DFT results

crystal; space group; method; atomic volume [Å3/atom]
FeReS4; P2/m, No. 10; DFT (PBEsol); 14.4
LaScSb2O6; R3m; SevenNet-0+D3(BJ) (machine-learned potential); 17.9